Q: What does phonons alone in r2SCAN, at 300 K give for HfPtAl intermetallic in P-62m?
A: The r2SCAN electron mean free path at room temperature is 3.1 nm.

Task: estimate the phonons alone in r2SCAN, at 300 K result for the scandium germanide Sc₅Ge₃ in P6₃/mcm.
Answer: r2SCAN electron mean free path at room temperature 4.5 nm

Task: estimate the phonons alone in r2SCAN, at 300 K result for Ta₆W₅Ir intermetallic in C2/m.
Answer: r2SCAN electron mean free path at room temperature 18.2 nm

Q: What does phonons alone in r2SCAN, at 300 K give for Ti₂NCl₂ MXene?
A: The r2SCAN electron mean free path at room temperature is 6.2 nm.

Task: estimate the phonons alone in r2SCAN, at 300 K result for permingeatite (Cu₃SbSe₄).
Answer: r2SCAN electron mean free path at room temperature 8.1 nm

Task: estimate the phonons alone in r2SCAN, at 300 K result for MgPt₃Ga₃ intermetallic in R-3.
Answer: r2SCAN electron mean free path at room temperature 10.1 nm

Task: estimate the phonons alone in r2SCAN, at 300 K result for V₂AlC MAX phase in P6₃/mmc.
Answer: r2SCAN electron mean free path at room temperature 7.0 nm

Task: estimate the phonons alone in r2SCAN, at 300 K result for the barium platinum boride Ba₃Pt₇B₂ in R-3m.
Answer: r2SCAN electron mean free path at room temperature 11.5 nm

Task: estimate the phonons alone in r2SCAN, at 300 K result for the zirconium zinc nitride Zr₃ZnN in Cmcm.
Answer: r2SCAN electron mean free path at room temperature 3.4 nm

Q: What does phonons alone in r2SCAN, at 300 K give for the zirconium niobium carbide ZrNb₂C₂ in Immm?
A: The r2SCAN electron mean free path at room temperature is 10.3 nm.

Task: estimate the phonons alone in r2SCAN, at 300 K result for Ta5N6 in P63/mcm.
Answer: r2SCAN electron mean free path at room temperature 1.4 nm

Q: What does phonons alone in r2SCAN, at 300 K give for ullmannite-type NiSbSe?
A: The r2SCAN electron mean free path at room temperature is 9.8 nm.

Task: estimate the phonons alone in r2SCAN, at 300 K result for the tungsten arsenide WAs₂ in C2/m.
Answer: r2SCAN electron mean free path at room temperature 3.8 nm

Task: estimate the phonons alone in r2SCAN, at 300 K result for the titanium vanadium carbide TiV₂C₃ in P-3m1.
Answer: r2SCAN electron mean free path at room temperature 2.9 nm

Q: What does phonons alone in r2SCAN, at 300 K give for YPt₂In intermetallic in P6₃/mmc?
A: The r2SCAN electron mean free path at room temperature is 6.9 nm.

Task: estimate the phonons alone in r2SCAN, at 300 K result for the praseodymium nickel germanide Pr₁₂Ni₆Ge in Im-3.
Answer: r2SCAN electron mean free path at room temperature 1.3 nm

Q: What does phonons alone in r2SCAN, at 300 K give for Sc₃SiSe₂ in Immm?
A: The r2SCAN electron mean free path at room temperature is 10.5 nm.

Q: What does phonons alone in r2SCAN, at 300 K give for NiRh2Ga3 in P4/mmm?
A: The r2SCAN electron mean free path at room temperature is 9.1 nm.

Task: estimate the phonons alone in r2SCAN, at 300 K result for BaCu₂Al₃ intermetallic in P6/mmm.
Answer: r2SCAN electron mean free path at room temperature 9.8 nm

Q: What does phonons alone in r2SCAN, at 300 K give for Ti₃B₃N in Cmcm?
A: The r2SCAN electron mean free path at room temperature is 7.4 nm.

Q: What does phonons alone in r2SCAN, at 300 K give for Hf4ZrC4 in C2/m?
A: The r2SCAN electron mean free path at room temperature is 11.6 nm.

Task: estimate the phonons alone in r2SCAN, at 300 K result for L21 ScNi₂Ga.
Answer: r2SCAN electron mean free path at room temperature 4.9 nm

Task: estimate the phonons alone in r2SCAN, at 300 K result for Zr5Sn3O in P63/mcm.
Answer: r2SCAN electron mean free path at room temperature 3.8 nm

Q: What does phonons alone in r2SCAN, at 300 K give for the barium rhodium arsenide BaRh₅As₃ in Cmcm?
A: The r2SCAN electron mean free path at room temperature is 3.5 nm.